Calculated properties

| Compound | Space group | Case | Functional | Result |
|---|---|---|---|---|
| FeGeOS | P212121 | (010) surface, 7.2 Å thick film | GGA-PBEsol | work function 4.81 eV |
| PtNb2S4Se2 | C2/m | free-standing 2D crystal, 2-layer stack | LDA | density of states within about 0.2 eV of the Fermi level 0.189 states/eV per atom |
| ScAuAg | I4mm | (110) surface, 12.4 Å film | r²SCAN | work function 4.16 eV |
| ScZrZn3 | Cmcm | - | PET-OMat-S (machine-learned potential) | volume 18.2 Å³/atom |